Calculated properties

formula, system, theory, remark, result
•Si≡C3 center with O added close to the SiO2/4H-SiC{0001} interface of model 3, "0.7 Å deep in 4H-SiC, interface 1, Si-face (0001) 4H-SiC/SiO2", HISS, one site in one model; a lower structure may be missing; the passivant also bonds to other atoms; the defect moves or rebonds away from this site; the same calculation in HSE06 missed its lab check, thermodynamic transition level ε(+1/0) relative to the 4H-SiC valence band maximum 0.30 eV
Si in place of C close to the boundary between the Al2O3 film and the 4H-SiC(0001) substrate, "in 4H-SiC, 3.2 Å from interface 2 on the C face (000-1) facing Al2O3, bonded to 4 Si", HISS, one site in one model; a metastable level in HSE06; the same calculation in HSE06 missed its lab check, thermodynamic transition level ε(0/-1) relative to the 4H-SiC valence band maximum 3.42 eV; thermodynamic transition level ε(-1/-2) relative to the 4H-SiC valence band maximum 2.20 eV